First-principles data

1. ZrAgAl, (001) film, about 11 Å thick (on the ordered crystal's own axes), with Cu for the outermost Ag: DFT-HSE06 mean density of states in a window of roughly ±0.2 eV centred on E_F 0.389 states/eV per atom